DFT results

orthorhombic Sb2Se3 [Pnma], Si on Sb's site, site 4c at 0.36 0.25 0.96 | HSE06 | transition level (+1/-1) above E_v 1.08 eV | transition level (+1/-1) below E_c 0.36 eV
Ba2HfO6Pt(100) surface [Fm-3m], PtHfO4-terminated, with Ba2O2 beneath, from the bulk band edges | HSE06 | VBM depth below vacuum 6.43 eV